CdSnO3 in P21/m, (010) surface, 6.5 Å film
functional: HSE06
mean distance to the nearest neighbour: 1.982 Å
distance between the film's outermost nuclei: 5.368 Å
shortest distance between two atoms: 1.921 Å

Ca-Ir-Zn-Ga compound Ca2Ir4ZnGa3 in #115, Al_Ga (5-fold site), 16.7% Al doping
functional: LDA
density of states within about 0.4 eV of the Fermi level: 0.375 states/eV per atom

cobalt aluminum silicide Co2AlSi2 in #164, (10-10) surface, thickness t = 10.1 Å
functional: SevenNet-l3i5 (machine-learned potential)
surface energy: 1.97 J/m2

Cu-Zn-Ga compound Cu6ZnGa in #187, Au_Cu (site 1 of 2), on 1 of 18 sublattice sites
functional: MACE-MPA-0 (machine-learned potential)
substitution energy: -0.02 eV

La-Y-In compound LaYIn6 in #123, Tl_In (next to 8 In, 2 La and 2 Y), on 1 of 24 sublattice sites
functional: r2SCAN
lattice constant a: 4.699 Å
lattice constant c: 9.393 Å
mean distance from the doped site to its 12 nearest neighbours: 3.340 Å
change in volume per atom: 0.282 %

Sr-Pt-Ag compound Sr5PtAg2 in #15
functional: r2SCAN
lattice constant a: 18.41 Å
lattice constant b: 7.569 Å
lattice constant c: 8.419 Å
β of the conventional cell: 97.60 °

Al2PAs in Pmn21, (100) surface, 7.9 Å film
functional: HSE06
calculated smallest direct gap: 2.535 eV

SrPdZn in Pnma
functional: r2SCAN+D3(BJ)
energy of formation: -0.56 eV/atom

Al2As6BGa2In in #8
functional: PET-OMAD-S (machine-learned potential)
shear modulus (Hill average): 33.65 GPa
Young's modulus (Hill average): 86.76 GPa
highest zone-centre vibration of the computed cell: 573.5 cm⁻¹
energy of mixing from Ga3Al2BAs6 and In3Al2BAs6 in the Cm structure: 3.230 meV/atom
Poisson's ratio (Hill average): 0.289
Vickers hardness (empirical estimate): 5.081 GPa

silver aluminum tin selenide AgAlSnSe4 in #74, Hg_Al, on 1 of 4 sublattice sites
functional: PET-OMat-S (machine-learned potential)
substitution energy: 2.46 eV

cadmium phosphide CdP2 in #33, Li_P (site 1 of 2), on 1 of 16 sublattice sites
functional: r2SCAN
lattice constant a: 10.03 Å
lattice constant b: 5.401 Å
lattice constant c: 5.215 Å
mean distance from the doped site to its 2 nearest neighbours: 2.356 Å
change in volume per atom: 0.587 %

Sb2Se2Te in #166, Ta_Sb, on 1 of 14 sublattice sites
functional: rVV10
remark: doubtful
substitution energy: -0.01 eV

iron silicide Fe3Si in #225, Pt_Si, on 1 of 8 sublattice sites
functional: PBEsol
substitution energy: 2.02 eV

SbTeU(100) slab in #129, thickness t = 6.4 Å
functional: MACE-MPA-0 (machine-learned potential)
surface energy: 0.85 J/m2

Zr-Pd-Zn-Al compound Zr3Pd3Zn2Al in #8
functional: r2SCAN
density of states within about 0.4 eV of the Fermi level: 0.621 states/eV per atom

zirconium cobalt silicide Zr3CoSi2 in #62, (100) surface, thickness t = 10.5 Å
functional: r2SCAN
work function: 3.98 eV

Bi4GeTe7 in #164, Rh_Bi (site 2 of 2), on 1 of 16 sublattice sites
functional: vdW-DF3-opt2
remark: doubtful: it includes the strain energy of another functional's geometry
substitution energy: 0.60 eV

Ag-Cu compound Ag5Cu3 in #107, (100) surface, thickness t = 9.9 Å
functional: OFR2
density of states within about 0.2 eV of the Fermi level: 0.297 states/eV per atom

AsAuTe(010) slab in #8, thickness t = 8.0 Å
functional: PBEsol
work function: 4.57 eV

AgGaOS in P21/c, (001) surface, 14.6 Å film
functional: LDA
ionization energy: 6.28 eV

Cd7S5Se3Zn in #156, P_Se (site 1 of 3), on 1 of 9 sublattice sites
functional: r2SCAN
lattice constant a: 4.157 Å
lattice constant c: 27.52 Å
mean distance from the doped site to its 4 nearest neighbours: 2.490 Å
change in volume per atom: -0.633 %

TiSnS2Se2 in Imm2, (110) surface, 10.2 Å film
functional: r2SCAN
electron affinity: 5.38 eV

SnPbGe3Si in Cm
functional: SevenNet-l3i5 (machine-learned potential)
transverse speed of sound in a polycrystal: 1.796 km/s
elastic Debye temperature: 198.4 K

ordered NiSe0.5S1.5, freestanding sheet
functional: HSE06
electron affinity: 5.00 eV